HISS run on N-decorated O vacancy near the interface of amorphous SiO2 on amorphous InGaZnO4, z = 6.3 Å into amorphous InGaZnO4, with z = 0 at interface 2 (remark: one site in one model; shallow levels aren't counted; includes a wider rearrangement of the stack; a more oxidized form may be more stable; its depth differs with its charge) finished: stable charge with the Fermi level at the VBM of amorphous InGaZnO4 = 5 e, stable charge with the Fermi level at the CBM of amorphous InGaZnO4 = -1 e
HISS run on C on O's site near the interface of amorphous HfO2 on amorphous InGaZnO4, 3.7 Å into the amorphous InGaZnO4 from interface 2 (remark: one site in one model; shallow levels aren't counted; includes a wider rearrangement of the stack) finished: stable charge with the Fermi level at the VBM of amorphous InGaZnO4 = 6 e, stable charge with the Fermi level at the CBM of amorphous InGaZnO4 = 4 e